First-principles data

compound  system  method  calculated bandgap [eV]
Au₄Cu₂Zn₃  (001) slab, about 12 Å thick (on the ordered crystal's own axes), with Pd for the outermost Au  HSE06  0.00